compound	space group	system	functional	atomic volume [Å³/atom]
Mn₃NiZn₄ intermetallic	Cmmm	-	PBEsol	12.5
rock-salt cesium bromide	-	at 1 gigapascals	PET-OMat-S (machine-learned potential)	46.7
KRbAu2O4	Amm2	-2% biaxial strain in the (001) plane	PET-MAD-S 1.6+D3(BJ) (machine-learned potential)	19.4
CGe₂Si₂Ta	P3m1	-	PET-OMAD-S (machine-learned potential)	15.3
Sc6CdB2Sb	P4/mmm	+2.4% uniaxial strain along [001]	PBEsol	20.0
AgAsCl₆Cs₂	P4/mmm	at 6 gigapascals	PBE	25.3
lithium indium tin oxide (LiInSn₂O₆)	Pmm2	(001) plane strained biaxially by -0.5%	PBEsol	13.7
Ti5NiBSi2	Amm2	-	CHGNet 0.3.0 (machine-learned potential)	13.9
indium gallium aluminum nitride (In₂GaAl₃N₆)	P3m1	-	PW91	10.3
strontium aluminum zirconium oxide (SrAl₂ZrO₆)	R32	at 3 gigapascals	PBE	10.3
cadmium mercury zinc telluride (CdHgZnTe₃)	P3m1	-	PBEsol	32.1
As₃Ga₂In₃Sb₂	R3m	-	SevenNet-0 (machine-learned potential)	29.8
GeSb2S4	R3m	-	r2SCAN+rVV10	23.2
hafnium zirconium niobium nitride (HfZrNbN₃)	P3m1	-	PET-OMAD-S (machine-learned potential)	11.2
PtRhNiAl₃ intermetallic	P3m1	-	vdW-DF-C09	13.4
niobium titanium silicide (NbTi₂Si₆)	C222	+0.75% uniaxial strain parallel to [010]	PBE	14.4